## monoclinic As2SeS2 (Cm)
rev-vdW-DF2 results
remark: doubtful
electron effective mass: 0.33 mₑ

## rhombohedral Cd5SeTe4 (R3m)
r2SCAN results
electron effective mass: 0.09 mₑ

## rhombohedral YScCl6 (R3)
GLLB-SC results
remark: doubtful
electron effective mass: 2.96 mₑ

## triclinic Mg4SiGe3N8 (P1)
LDA results
electron effective mass: 0.29 mₑ

## monoclinic W2SSe3 (P2/m), 2D slab, 2-layer stack
PBE+D3(BJ) results
remark: doubtful
electron effective mass: 0.55 mₑ

## trigonal MoSeTe (P-3m1), 2D slab, 2-layer stack
GLLB-SC results
electron effective mass: 0.58 mₑ

## tetragonal BaZrO3 (I4/mcm)
PBEsol results
electron effective mass: 0.50 mₑ

## monoclinic HfZrS4 (P21/m), 2D slab, 2-layer stack
PBE+D3(BJ) results
remark: doubtful
electron effective mass: 0.48 mₑ

## KRb3Ni2O4 (Amm2)
PBE results
electron effective mass: 7.09 mₑ

## cubic Ce3ZrO8 (Pm-3m)
r2SCAN results
remark: doubtful
electron effective mass: 6.14 mₑ

## monoclinic Li3Ga2AlO6 (C2/m)
PBE results
electron effective mass: 0.47 mₑ

## Y2Lu2S5O (C2)
PBE results
electron effective mass: 0.88 mₑ

## orthorhombic K3Ag6NbP2S12 (I222)
PBE results
electron effective mass: 0.47 mₑ

## Sn2ZrPtS4Se4, 2D slab
LDA results
electron effective mass: 0.39 mₑ

## trigonal InGaSe2 (P-3m1)
PBEsol+D3(BJ) results
electron effective mass: 0.07 mₑ

## Al3InGa2P3As3 (Cm)
PBEsol+D3(BJ) results
electron effective mass: 0.11 mₑ